Calculated properties

* 2H-AlN, gallium–vacancy defect pair (Ga_Al–V_N), charge -2, spin 1/2, about Cs symmetry, nucleus: Al with 3 N at 1.94 to 1.96 Å, 2.71 Å from the atom with the most spin, mean of 2 alike: PBEsol on HSE06 geometries (remark: the isotropic part lacks core polarization) ²⁷Al isotropic hyperfine coupling constant 331 MHz, axial part b of the aluminum-27 hyperfine interaction (A∥ = A_iso + 2b) 17.3 MHz
* α-Al₂O₃, chlorine–zinc defect pair (Cl_O–Zn_Al), charge +1, spin 1/2, about C1 symmetry, nucleus: Al with 5 O at 1.78 to 2.03 Å and 1 Cl at 2.25 Å, 2.03 Å from the atom with the most spin: HSE06 hybrid DFT (remark: the isotropic part lacks core polarization) ²⁷Al isotropic hyperfine coupling constant -10.1 MHz, axial part b of the aluminum-27 hyperfine interaction (A∥ = A_iso + 2b) 0.85 MHz